First-principles data

formula & case & functional & remark & E$_{B}$(Mo 3d5/2) (E$_{F}$ = 0, calibrated to one experimental line) [eV] & Mo 3d5/2 CLS relative to the substrate component [eV] \\
\hline
clean Mo(110) surface & surface Mo atom (bonded to 10 Mo, and to F of the adsorbate; level with the adsorbate-free surface's top heavy atom; one of 9 alike) beside reacted MoF6 (split into F4Mo (on Mo) and 2 × F (on Mo)), surface coverage 0.89 nm⁻² & RPBE ΔSCF on r2SCAN+rVV10 geometries & its lab check passed, but had no case like this; other products may be lower & 227.77 & -0.13 \\